First-principles data

We ran r2SCAN+U+rVV10 shifted to the HSE06 gap on MnTeCl6 in C2/m and found that its photon energy at which the direct absorption coefficient reaches 1 μm⁻¹ is 3.44 eV, its calculated absorption onset relative to the band gap is 0.04 eV, its photon energy at which the direct absorption coefficient reaches 10 μm⁻¹ is 3.44 eV, its direct optical absorption coefficient α at λ = 589 nm is 0.00 per μm and its ideal PCE at 0.5 μm absorber thickness (direct transitions only) is 1.5 %.

When cesium chromium tribromide in C2/c is calculated with r2SCAN+U+rVV10 shifted to the HSE06 gap, the photon energy at which the direct absorption coefficient reaches 1 μm⁻¹ is 2.85 eV, the calculated absorption onset relative to the band gap is 0.05 eV, the photon energy at which the direct absorption coefficient reaches 10 μm⁻¹ is 4.88 eV, the direct optical absorption coefficient α at λ = 589 nm is 0.00 per μm and the ideal PCE at 0.5 μm absorber thickness (direct transitions only) is 3.6 %.

When NaAuSiH6 in P1 is calculated with r2SCAN+rVV10 shifted to the HSE06 gap, the photon energy at which the direct absorption coefficient reaches 1 μm⁻¹ is 4.18 eV, the calculated absorption onset relative to the band gap is 0.10 eV, the photon energy at which the direct absorption coefficient reaches 10 μm⁻¹ is 4.38 eV, the direct optical absorption coefficient α at λ = 589 nm is 0.00 per μm and the ideal PCE at 0.5 μm absorber thickness (direct transitions only) is 0.0 %.

We ran r2SCAN+rVV10 shifted to the HSE06 gap on C4H10TeS2Br4 in P1 and found that its photon energy at which the direct absorption coefficient reaches 1 μm⁻¹ is 2.99 eV, its calculated absorption onset relative to the band gap is 0.06 eV, its photon energy at which the direct absorption coefficient reaches 10 μm⁻¹ is 3.03 eV, its direct optical absorption coefficient α at λ = 589 nm is 0.00 per μm and its ideal PCE at 0.5 μm absorber thickness (direct transitions only) is 4.6 %.